Simulation summary

1. hydroxylated α-Al2O3 (0001) facet with bridge-bonded OH at a surface concentration of 15.3/nm², Cl atom (in Cl5Si2; bonded to Si; accepting an H bond from O; Cl-Si 2.10 Å; one of 2 alike) of the adsorbed product of the step O-H* + Si2Cl6 → O-Si(SiCl3)Cl2* + HCl (SiCl3 = trichlorosilyl), surface coverage 0.73 nm⁻²: r2SCAN+rVV10 (remark: the product may have lower forms) hydrogen-bond distance to the H of the donor O–H group 2.32 Å, Δz above the uppermost heavy atom of the adsorbate-free surface 2.9 Å